(2×2)-reconstructed GaAs(100) surface with singly H-capped As dimers, etch step *Ga + *AsH + HF(g) + HF(g) → *Ga-F + *AsH-H + HF(g) (HF splitting its H-F bond over Ga and AsH, with a second HF as the proton's relay), surface unit cell of 1.28 nm² by r2SCAN+rVV10 -> Ga-F distance of the newly formed bond in the product 2.04 Å, As-H distance of the newly formed bond in the product 1.52 Å
bare GaP(110), etch step *Ga + *PH2 + HF(g) → *Ga-F + PH3(g) (HF turning PH2 into PH3; once the site has reacted with 2 HF), 1.25 nm² cell by r2SCAN+rVV10 -> product Ga-F bond length (new bond) 2.20 Å